We ran r2SCAN+rVV10 on a (01-14)-oriented Zn3Te2S surface (P3m1) and found that its specific surface energy is 0.42 J m-2.
We ran r2SCAN+rVV10 on a (101)-oriented Cu2Al2Te3S surface (C2) and found that its specific surface energy is 0.55 J m-2.
When a (101)-oriented CON6 surface (Pnma) is calculated with r2SCAN+rVV10, the specific surface energy is 0.14 J m-2.
When a (100)-oriented BaLaAgS3 surface (Pnma) is calculated with r2SCAN+rVV10, the specific surface energy is 0.79 J m-2.
We ran r²SCAN on the (001) surface of CuZn2InSe4 (I-42m) and found that its specific surface energy is 0.55 J m-2.
When a (001)-oriented BaP8 surface (P-1) is calculated with r²SCAN, the specific surface energy is 0.53 J m-2.
We ran r²SCAN on a (331)-oriented DyThNi4 surface (F-43m) (non-spin-polarized) and found that its specific surface energy is 1.38 J m-2.
When a (001)-oriented D022 VPt3 surface is calculated with r²SCAN, the specific surface energy is 2.02 J m-2.